DFT results

PBEsol (partly with r²SCAN force constants) + T-matrix and Boltzmann transport predicts that silver at the silicon position in 4H-silicon carbide (hexagonal Si position in the 4H lattice, charge q = -1, 2 unpaired e⁻, free-carrier scattering omitted, defects at 1E20/cm3, directional avg.) (remark: the same calculation in r2SCAN missed its lab check on dopants that give free carriers; the defect's scattering is probably a little low; leaves out scattering by the defect's spin or reorientation; may not be converged in the phonon mesh; rough, as its electronic state depends on the k-points; the force constants are rough; sensitive to a small gap between the defect's levels) has a LTC at room temperature with a 20 nm boundary MFP of 21.2 W m⁻¹ K⁻¹, a LTC at room temperature with a 100 nm boundary MFP of 38.3 W m⁻¹ K⁻¹ and a LTC at room temperature with a 1000 nm boundary MFP of 56.0 W m⁻¹ K⁻¹.